First-principles data

SiH2Cl2 + SiCl3 → SiH2Cl + SiCl4 (abstraction, gas phase) by transition-state theory with Eckart tunneling on r2SCAN-D4//ωB97X-D3(BJ) -> log10 rate constant (cm3 molecule-1 s-1, 100 °C, high-P limit) -21.3, log10 rate constant (cm3 molecule-1 s-1, 200 °C, high-P limit) -19.7, log10 rate constant (cm3 molecule-1 s-1, 300 °C, high-P limit) -18.6, log10 rate constant (cm3 molecule-1 s-1, 400 °C, high-P limit) -17.8
aqueous [In(NH2OH)3(H2O)3]³⁺, octahedral, singlet, ligand bound by 3 O on N, protonated at amine N ×3; ligand, in any protonation state: hydroxylamine by B3LYP-D4/C-PCM with no outer waters -> O–H distance for the bond involving the most positive hydrogen atom 0.974 Å, zero-point energy 543.5 kJ mol⁻¹, CN_In 6
dimerized Si(100) (2×1) with a single F chemisorbed on every dimer atom, one impact of a neutral 25 eV Ar atom, incident along the normal, aimed at a point 0.1 Å from the highest Si atom, on a line that passes 0.59 Å from F 1.5 Å above the top and 0.10 Å from Si at the top, slab at 0 K by r2SCAN molecular dynamics (remark: one trajectory, not a mean) -> maximum depth d_max of Ar below the topmost host atom (negative above it) -0.92 Å, projectile–F distance of closest approach 1.59 Å, projectile–Si distance of closest approach 2.21 Å, peak recoil kinetic energy of any single Si atom in the slab 6.97 eV, peak recoil kinetic energy of any single F atom in the slab 14.49 eV
reaction SiC* → C* + Si* on Si-terminated NbSi2(10-12) by r2SCAN+rVV10//rev-vdW-DF2 (remark: the same calculation in rev-vdW-DF2 missed its lab check) -> forward activation barrier from the adsorbed reactant 1.58 eV
boundary in a bicrystal of WC-type TaN twinned on (33-61) by LDA + Landauer transport (remark: the same calculation in r2SCAN missed its lab check on pure metals' clean boundaries; sensitive to the cell, as the crystal has few channels; its magnetic state is unsure) -> specific resistance of the spin-up channel 128 fΩ m², RA of the spin-down channel alone 148 fΩ m²
Nb in Im-3m, substitutional Hf on the Nb site at the maximum of the generalized stacking fault energy (GSFE) curve for 1/2[1-11] slip on the (110) plane by PBEsol on r2SCAN geometries (remark: not checked against measurements) -> segregation energy at the site closest to the fault plane (negative = bound) -0.202 eV
NiSi in Pnma, MnP prototype, b < a < c setting, pure shear stress on (010) along [001], other strains free to relax by DFT (r2SCAN) (remark: this method missed its lab check; not well converged with the k-mesh, so an early peak may not be real) -> theoretical shear strength at the first true-stress peak 9.80 GPa, theoretical shear strength normalised by the shear modulus 0.081
Pca2_1 HfO2 (011) slab in vacuum (8 cation layers), polar axis along c, 1×2 cell, F⁻ adsorption on the positive face and F-for-O substitution on the negative face, 3 of each per 74 Å² cell by r2SCAN+rVV10 (remark: not checked against measurements; it may have no barrier to the lower form; only metastable) -> layer-averaged cation Bader charge (cation layer 1, numbered from the positive face of the polarisation) 2.63 e, layer-averaged cation Bader charge (cation layer 2, numbered from the positive face of the polarisation) 2.66 e, layer-averaged cation Bader charge (cation layer 3, numbered from the positive face of the polarisation) 2.66 e, layer-averaged cation Bader charge (cation layer 4, numbered from the positive face of the polarisation) 2.66 e, layer-averaged cation Bader charge (cation layer 5, numbered from the positive face of the polarisation) 2.66 e, layer-averaged cation Bader charge (cation layer 6, numbered from the positive face of the polarisation) 2.65 e
amorphous In-Zn oxide (In:Zn = 1:5), Zn atom (bonded to 4 O; 3.16 Å from the defect) at an O vacancy (charge +2; the missing O was bonded to 2 In and 2 Zn; nearest metals In at 1.8 Å, Zn at 2.2 Å, Zn at 2.5 Å, In at 2.9 Å and Zn at 3.2 Å) by DFT (r2SCAN) (remark: such values missed their lab check; a learned potential made the glass) -> QCC C_Q for Zn-67 16.4 MHz, quadrupolar asymmetry parameter ηQ 0.52
reaction SiH* → H* + Si* on ZrSi2(021) by non-spin-polarized r2SCAN+rVV10//rev-vdW-DF2 in VASP (remark: the same calculation in rev-vdW-DF2 missed its lab check; these minima needn't be the lowest) -> Ea,fwd (from the adjacent pre-TS minimum) 0.299 eV, Ea,rev from the local minimum directly following the TS 0.202 eV
gas-phase reaction WCl5 + HOSiH2OSiH2OH → W(OSiH2OSiH2OH)Cl4 + HCl, second reactant: a molecular model of a pair of neighbouring silanols; surface modeled: silica by r2SCAN-D4//ωB97X-D3(BJ) (remark: not checked against measurements; a proton relay through the neighboring OH wasn't searched, and can be far lower; strong spin-orbit coupling is left out) -> enthalpy of activation at 298 K (doublet pathway, from separated reactants) -26.1 kJ mol⁻¹
transition state of the gas-phase reaction Ru(C6H6) + Si(OH)(NH2)3 → RuH(OSi(NH2)3)(C6H6), triplet path; second reactant: a molecular model of a silanol on nitride; surface modeled: silicon nitride by ωB97X-D3(BJ) (remark: another of the model's groups binds in the highest saddle, which may lie too low) -> magnitude of the imaginary vibrational frequency 699 cm-1, length of the extra ruthenium-nitrogen bond connecting the two reaction partners 2.16 Å, MBO(Ru–N) for the additional bond between reactants 1 and 2 0.45, Hirshfeld group charge Q of the atoms originating from the first reactant 0.31 e, α minus β electron population on the first reactant's atoms 1.50
W native oxide, modeled as a-WO3 with 4.1 OH/nm², reaction O-H* + HfCl4 → O-HfCl3* + HCl at a full inhibitor layer of (dimethylamino)trimethylsilane (bound by SiMe3(NMe2) + H* → SiC3H9* + C2H7N; 2.7 per nm²), less one molecule per cell,, 1.46 nm² periodic slab model by r2SCAN+rVV10 (remark: not checked against measurements; from a constrained structure, not a true saddle; one patch of a glass that a learned potential made) -> saddle-point energy relative to the isolated reactants 0.57 eV, transition-state energy relative to the adsorbed state 1.72 eV, ΔETS, inhibited minus uninhibited surface, each at its best site 1.39 eV
N on O's site in amorphous In-Ga-Zn oxide (In:Ga:Zn = 1:2:1), at an O site originally bonded to Ga at 1.82 Å, Ga at 1.85 Å, Ga at 2.09 Å by DD-PBE0 (remark: a learned potential made the glass; not checked against measurements, and a related check on crystals missed; a single hole may be bound too weakly; one site in one model; includes a lasting rearrangement of the glass) -> effective U parameter (correlation energy) -0.68 eV
gas-phase silylation reaction WBr5 + Si2H6 → W(SiH3)Br4 + SiH3Br by ωB97M-V//ωB97X-D3(BJ) (remark: not checked against measurements; strong spin-orbit coupling is left out) -> enthalpy of activation at 298 K (doublet pathway, from separated reactants) 106.3 kJ mol⁻¹
low-density a-InGaZnO4 (ρ = 5.53 g/cm³), Zn atom (bonded to 4 O; 3.50 Å from the defect) at interstitial H (charge -1; as H on metal; nearest metals Ga at 1.6 Å, Zn at 2.0 Å, Ga at 2.6 Å, Zn at 3.1 Å and In at 3.2 Å) by LAK on r2SCAN geometries (remark: such values missed their lab check; a learned potential made the glass; usually not the lowest form at this charge) -> QCC C_Q for Zn-67 26.9 MHz